Computed values

[DFT (PBEsol)] B3BaCa3LiN6 [R-3m]: calculated electronic band gap = 2.77 eV
[HSE06+D3(BJ)] CN2OSe2 [P212121]: calculated electronic band gap = 1.86 eV
[hybrid DFT (HSE06)] Au6BiIn2 [C2/m]: calculated electronic band gap = 0.00 eV
[hybrid DFT (HSE06)] Cd3MgTe4 [P-4m2]: calculated electronic band gap = 1.86 eV
[rVV10] Be5Cd3S4Se4 [P3m1]: calculated electronic band gap = 0.65 eV
[DD-RSH-CAM] O8Ti3Zr [Pm], under uniaxial strain of -1.2% in the [010] direction: calculated electronic band gap = 5.27 eV
[DFT (r2SCAN)] Co3MnNi12 [P4/mmm] (remark: doubtful: the cell isn't fully relaxed): calculated electronic band gap = 0.00 eV
[hybrid DFT (HSE06)] SrCdW2O8 [I-4]: calculated electronic band gap = 4.57 eV